Computed values

| Formula | Case | Theory | Remark | Result |
|---|---|---|---|---|
| Si(001)-(2×1):H | reaction SiH3CH3(g) + H* → SiH2CH3* + H2(g) (exchange with a surface group; the two bonds swap partners) at a surface Ge atom next to Si, 2.36 nm² cell | RPBE//r2SCAN+rVV10 | not checked against measurements; a state may be no true minimum | transition-state energy relative to the adsorbed products 2.21 eV |
| O vacancy near the interface of SiO2-on-Si(001) (structure model 2) | 1.4 Å into the Si from interface 1, total charge 0, reaction: Si-Si + H2 → Si-H + H-Si | RPBE | one path at one site in one model; may include a change elsewhere in the stack; not checked against measurements | reverse activation energy 1.68 eV |
| SiO2(101) surface (α-cristobalite) bearing 4.9 OH/nm² as single silanols | reaction O-AlMe2* → O-Al(CH2)* + CH4 (hydrogen transfer between ligands; following O-H* + AlMe3 → O-AlMe2* + CH4; the grafted Al is bonded to one O and one OH of the surface), 1.63 nm² cell | RPBE//r2SCAN+rVV10 | not checked against measurements; a lower path may exist; other bonds change too | barrier for the back reaction of the adsorbed products 4.00 eV |
| TiO2(101) (anatase, clean surface) | etch step COF2(g) → COF (on 1 O and 1 Ti) + F (on 1 Ti) (COF2 breaking its C-F bond), 1.16 nm² cell | RPBE//r2SCAN+rVV10 | not checked against measurements; the path starts from an adduct; the saddle covers only a later part of the step; the saddle covers only part of the step | reverse activation energy 1.44 eV |
| pristine monoclinic HfO2(-111) | etch step Cl2(g) → Cl (on 1 Hf and 1 O) + Cl (on 1 Hf) (Cl2 breaking its Cl-Cl bond), 1.31 nm² cell | RPBE//r2SCAN+rVV10 | not checked against measurements; a higher saddle may lie on the way; the saddle covers only a later part of the step; the saddle covers only part of the step | reverse activation energy 0.30 eV |
| a regular In-O bond near the interface of amorphous Al2O3 on amorphous InGaZnO4 | 2.0 Å into the amorphous InGaZnO4 from interface 1, total charge 0, reaction: In-O + NH3 → In-NH2 + H-O | HSE06 | one path at one site in one model; the bonds that change differ from those named; an end point may not be fully relaxed; more than one step, with one saddle converged; the path dips below its end; not checked against measurements | reverse activation energy 0.55 eV |
| oxygen vacancy near the a-HfO2/a-In2O3 interface | 6.5 Å into the amorphous In2O3 from interface 1, total charge +2, reaction: H in the O vacancy + H on a nearby anion → the vacancy + H2 | r²SCAN | one path at one site in one model; the products have a lower arrangement; not checked against measurements | reverse activation energy 0.45 eV |
| clean Ge(001)-2x1 with its in-plane lattice constant changed by +1.5% | reaction Si2H6(g) → SiH3* + SiH3* (dissociative adsorption; the two halves go to facing atoms of two dimer rows) at whichever two nearby dimer atoms give the lowest path (bare Ge and bare Ge), 2.64 nm² cell | HSE06-D3(BJ)//r2SCAN+rVV10 | r2SCAN+rVV10 missed its lab check on barriers; a lower path may exist; other bonds change too; the product isn't quite the equation's | reverse activation energy 0.31 eV |
| an O vacancy near the interface of Si4O5N2 on Si(001) | 0.3 Å into the amorphous Si4O5N2 from interface 1, total charge 0, reaction: Si-Si + HF → Si-F + H-Si | HSE06 | one path at one site in one model; not checked against measurements | reverse activation energy 2.77 eV |
| 2×1-reconstructed Si(001), otherwise H-terminated | reaction SiH2CH3* + H* → SiH2* + CH4(g) (elimination from an adsorbed fragment; the group's CH3 leaves with the other site's H) at the two atoms of one dimer (Si-SiH2CH3 and Si-H), 2.36 nm² cell | r2SCAN+rVV10 | not checked against measurements; may be too high, as the path was followed without spin; the path's product lies well above the lowest | barrier for the back reaction of the adsorbed products 0.63 eV |
| a Si dangling bond (backed by two N and one O) near the interface of Si2N2O on Si(001) | 3.5 Å into the amorphous Si2N2O from interface 1, total charge 0, reaction: Si-H + HF → Si-F + H2 | r2SCAN+rVV10 | one path at one site in one model; the products have a lower arrangement; not checked against measurements | reverse activation energy 1.83 eV; energy of the final state relative to the initial state -0.41 eV |
| GaN(0001), with OH on three in four of the top Ga atoms and H2O on the rest | reaction O-H* + Hf(NMe2)4 → O-Hf(NMe2)3* + HNMe2 (first ligand exchange), 1.05 nm² cell | rev-vdW-DF2//r2SCAN+rVV10 | r2SCAN+rVV10 missed its lab check on barriers; a barrierless path may exist; a lower path may exist; other bonds change too; the polar slab has an unscreened field | barrier for the back reaction of the adsorbed products 1.48 eV |